Simulation summary

* GeSi$_{5}$ (space group Pbam): an optimally tuned hybrid (PBE-based, with a spin-orbit correction) calculated lowest direct band gap minus fundamental band gap from the optimally tuned hybrid 0.04 eV
* Ac2GaAlO6 (space group P4/mmm): r²SCAN total magnetic moment per atom 0.00 Bohr magnetons per atom
* Sr$_{4}$Bi$_{2}$O (space group I4mm): r²SCAN+rVV10 calculated band gap 1.23 eV
* Cu$_{3}$Ta$_{4}$O$_{12}$ (space group C2/m): r²SCAN total magnetic moment per atom 0.00 Bohr magnetons per atom
* Ag$_{11}$V$_{4}$O$_{16}$ (space group P$\bar{1}$), neutral oxygen monovacancy ($\mathrm{v_{O}}$): r²SCAN net moment change per monovacancy (ΔM$_{vac}$) 0.00 μ_B
* (112) Sc$_{3}$RuC$_{4}$ surface (space group Immm): r²SCAN work function φ 3.49 eV
* (001) BiTa$_{6}$O$_{10}$(AsO$_{4}$)$_{5}$ surface (space group P$\bar{4}$): HSE06, as a correction to r²SCAN+rVV10 E$_{vac}$ − E$_{VBM}$ (HSE06) 10.73 eV, depth of the HSE06 conduction band edge below the vacuum level at the most stable surface 7.67 eV
* In$_{3}$N (space group Pm$\bar{3}$m): r²SCAN ΔE$_{f}$ 0.79 eV/atom